compound, case, method, remark, result
protonolysis channel of the gas-phase ScCl3 + CH3C(O)OH reaction leading to Sc(CH3C(O)O)Cl2 + HCl, -, transition-state theory with Eckart tunneling on PW6B95-D3(BJ)//ωB97X-D3(BJ), "the same calculation in ωB97M-V missed its lab check on rates; in ωB97M-V at 300 °C it's limited by collisions, so only an upper bound; overstated, as the saddle lies below the reactants", log₁₀[k∞(100 °C)/(cm³ molec⁻¹ s⁻¹)] -9.5; log₁₀[k∞(200 °C)/(cm³ molec⁻¹ s⁻¹)] -9.4; log₁₀[k∞(300 °C)/(cm³ molec⁻¹ s⁻¹)] -9.4; log₁₀[k∞(400 °C)/(cm³ molec⁻¹ s⁻¹)] -9.5
"gas-phase oxidative addition of HI to the acetylacetonate complex Rh(C2H4)2(acac), yielding the iodine-bearing product RhH(C2H4)2(acac)I", acac: acetylacetonate, transition-state theory with Eckart tunneling on PBE0-D3(BJ)//ωB97X-D3(BJ), "the same calculation in ωB97M-V missed its lab check on rates; part of the path wasn't followed, so the barrier may be higher; may be far slower at low pressure", log₁₀[k∞(100 °C)/(cm³ molec⁻¹ s⁻¹)] -14.1; log₁₀[k∞(200 °C)/(cm³ molec⁻¹ s⁻¹)] -14.0; log₁₀[k∞(300 °C)/(cm³ molec⁻¹ s⁻¹)] -14.0; log₁₀[k∞(400 °C)/(cm³ molec⁻¹ s⁻¹)] -13.9
protolytic elimination of HF from IrHF5 + H2 to form IrH2F4 in the gas phase, -, transition-state theory with Eckart tunneling on PBE0-D3(BJ)//ωB97X-D3(BJ), "the same calculation in ωB97M-V missed its lab check on rates; one step's saddle wasn't found in DFT; needs a change of spin, so may be far slower; a far lower saddle may exist; a path in another spin may be far faster; strong spin-orbit coupling is left out", log10 of the high-pressure-limit rate constant (cm³ molecule⁻¹ s⁻¹) at 100 °C for the doublet pathway -32.3; log10 of the high-pressure-limit rate constant (cm³ molecule⁻¹ s⁻¹) at 200 °C for the doublet pathway -28.2; log10 of the high-pressure-limit rate constant (cm³ molecule⁻¹ s⁻¹) at 300 °C for the doublet pathway -25.3; log10 of the high-pressure-limit rate constant (cm³ molecule⁻¹ s⁻¹) at 400 °C for the doublet pathway -23.2
abstraction reaction RuF5 + CH3 → RuF4 + CH3F in the gas phase, -, transition-state theory with Eckart tunneling on ωB97M-V//ωB97X-D3(BJ), "not checked against measurements; overstated, as the saddle lies below the reactants", log₁₀[k∞(100 °C)/(cm³ molec⁻¹ s⁻¹)] -9.3; log₁₀[k∞(200 °C)/(cm³ molec⁻¹ s⁻¹)] -9.7; log₁₀[k∞(300 °C)/(cm³ molec⁻¹ s⁻¹)] -10.1; log₁₀[k∞(400 °C)/(cm³ molec⁻¹ s⁻¹)] -10.5